ωB97M-V//r2SCAN+rVV10 run on tBuOH adsorbed on α-quartz SiO2(0001) with 9.7 geminal silanols per nm², non-dissociative adsorption, θ = 0.70 nm⁻² (remark: the same calculation in r2SCAN+rVV10 missed its lab check) finished: electronic adsorption energy ΔE_ads, exothermic negative = -0.68 eV